Calculated properties

G-phase Ni16Mn6Ge7 was studied in DFT (PBE), where its magnetic moment equals 0.80 μ_B/atom.
trigonal InNiCo (P3m1) was studied in DFT (PBEsol), where its magnetic moment equals 0.37 μ_B/atom.